Computed values

Formula; Symmetry; Case; Theory; Remark; Isotropic hf interaction constant a of ⁶⁹Ga [MHz]; Axial hyperfine coupling constant b of ⁶⁹Ga (with A∥ = a + 2b) [MHz]
wurtzite GaN; P63mc; Sc on Ga's site next to a vacancy of N, charge +2, spin 1/2, about Cs symmetry, nucleus: Ga with 3 N at 1.88 to 1.90 Å, 3.34 Å from the atom with the most spin, mean of 2 alike; r²SCAN on HSE06 geometries; "the isotropic part lacks core polarization; in a test radical the isotropic part was over 25% off the all-electron value"; 30.0; 28.3
β-Ga2O3; #12; complex of carbon incorporated on the oxygen sublattice and calcium incorporated on the gallium sublattice (C_{O}–Ca_{Ga}), charge 0, spin 1/2, on the O site with 3 Ga at a mean 1.91 Å and the Ga site with 6 O at a mean 2.00 Å, about C1 symmetry, nucleus: Ga with 5 O at 1.99 to 2.08 Å and 1 C at 2.06 Å, 2.06 Å from the atom with the most spin; PBEsol on HSE06 geometries; the isotropic part lacks core polarization; -26.3; 5.57